Computed values

- gaseous NiBr(NH2), name: amidobromonickel: r2SCAN-D4//ωB97X-D3(BJ) (remark: not checked against measurements) vertical electron affinity 1.88 eV, adiabatic electron affinity 1.89 eV, anion vertical detachment energy 1.94 eV
- gaseous WOI, name: iodooxotungsten: r2SCAN-D4//ωB97X-D3(BJ) (remark: not checked against measurements; probably a little low, as the bonds to iodine come out too short) vertical electron affinity 1.50 eV
- gaseous RhI(CO)3, name: tricarbonyliodorhodium: CCSD(T)//ωB97X-D3(BJ) (remark: not checked against measurements; probably a little low, as the bonds to iodine come out too short) vertical electron affinity 1.09 eV, anion vertical detachment energy 2.50 eV
- gaseous IrI(CO)3, name: tricarbonyliodoiridium: B2GP-PLYP-D3(BJ)//ωB97X-D3(BJ) (remark: not checked against measurements; probably a little low, as the bonds to iodine come out too short) vertical electron affinity 1.35 eV, anion vertical detachment energy 2.28 eV
- gaseous AlFBr2, name: dibromofluoroaluminium: r2SCAN-D4//ωB97X-D3(BJ) (remark: not checked against measurements) vertical electron affinity 0.29 eV, adiabatic electron affinity 1.50 eV, anion vertical detachment energy 2.66 eV
- gaseous GeFI2, name: fluorodiiodogermyl radical: B2GP-PLYP-D3(BJ)//ωB97X-D3(BJ) (remark: not checked against measurements; probably a little low, as the bonds to iodine come out too short) vertical electron affinity 2.91 eV, anion vertical detachment energy 4.00 eV
- gaseous MoCp, name: (cyclopentadienyl)molybdenum: ωB97M-V//ωB97X-D3(BJ) (remark: not checked against measurements) vertical electron affinity 0.79 eV, adiabatic electron affinity 0.94 eV, anion vertical detachment energy 0.97 eV
- gaseous NbI5, name: niobium pentaiodide: ωB97M-V//ωB97X-D3(BJ) (remark: not checked against measurements; far from the other functionals; probably a little low, as the bonds to iodine come out too short) vertical electron affinity 3.56 eV, anion vertical detachment energy 3.80 eV
- gaseous SnBrI3, name: bromotriiodotin: CCSD(T)//ωB97X-D3(BJ) (remark: not checked against measurements; probably a little low, as the bonds to iodine come out too short) vertical electron affinity 1.68 eV, anion vertical detachment energy 3.02 eV
- gaseous SnBrI2, name: bromodiiodotin: PBE0-D3(BJ)//ωB97X-D3(BJ) (remark: not checked against measurements; probably a little low, as the bonds to iodine come out too short) vertical electron affinity 3.12 eV, anion vertical detachment energy 4.01 eV
- gaseous MoCl4I, name: tetrachloroiodomolybdenum: r2SCAN-D4//ωB97X-D3(BJ) (remark: not checked against measurements; probably a little low, as the bonds to iodine come out too short) vertical electron affinity 3.44 eV, anion vertical detachment energy 3.85 eV
- gaseous OsO4, name: osmium tetroxide: CCSD(T)//ωB97X-D3(BJ) (remark: not checked against measurements; a large triples correction) vertical electron affinity 1.55 eV, anion vertical detachment energy 2.22 eV
- gaseous Ni(OAc), name: (acetato)nickel: PBE0-D3(BJ)//ωB97X-D3(BJ) (remark: not checked against measurements; the double hybrid and the other functionals disagree) vertical electron affinity 0.80 eV
- gaseous HfI3, name: hafnium triiodide: B2GP-PLYP-D3(BJ)//ωB97X-D3(BJ) (remark: not checked against measurements; probably a little low, as the bonds to iodine come out too short) vertical electron affinity 1.20 eV
- gaseous CrOCl3, name: trichlorooxochromium: PBE0-D3(BJ)//ωB97X-D3(BJ) (remark: not checked against measurements) vertical electron affinity 3.90 eV, adiabatic electron affinity 4.36 eV
- gaseous Ni(CO)2(N2), name: dicarbonyl(dinitrogen)nickel: B2GP-PLYP-D3(BJ)//ωB97X-D3(BJ) (remark: not checked against measurements; the double hybrid and the other functionals disagree; spin-contaminated) vertical electron affinity -1.02 eV, adiabatic electron affinity -0.49 eV, anion vertical detachment energy -0.48 eV